Crystal; Symmetry; Method; Remark; Result
SrK2TeI2; Ibam, #72; r2SCAN+rVV10; or more; hole effective mass in the heaviest direction 50 mₑ
Ge5O25As6; R-3c, #167; r2SCAN+rVV10; or more; hole effective mass in the heaviest direction 50 mₑ
AgYGe2Se4; Fmm2, #42; r²SCAN; -; "hole effective mass in the heaviest direction 4.28 mₑ; vertical energy spacing from the valence band edge to the next band below 0.33 eV; minimum splitting between the top two valence bands near the VBM 0.03 eV; energy separation between the VBM and the opposite-spin valence band edge 0.00 eV"